Formula & System & Functional & Remark & −kB d ln k_des/d(1/T) of the gaseous product at 400 °C [eV] & log10[k_des(product) (s⁻¹)] at 400 °C \\
\hline
amorphous SiO2 with 4.1 OH per nm² & reaction [C2H3O2]* + MoOF4 → F* + [C2H3O2]MoOF3 at a full inhibitor layer of acetic acid (bound by AcOH + OH* → C2H3O2* + H2O; 3.4 per nm²), 1.45 nm² cell, gas at 10 Pa & transition-state theory on HSE06-D3(BJ)//r2SCAN+rVV10 & not checked against measurements; one patch of a glass that a learned potential made; the slab has a lower form; with estimated vibrations & 0.88 & 12.7 \\